{"formula": "RuSiTe4", "sg": "Pca21", "case": "2 + 2 superlattice", "xc": "DFT (r2SCAN)", "mean separation ⟨d⟩ between ruthenium and its 6 closest neighbors [Å]": 2.672}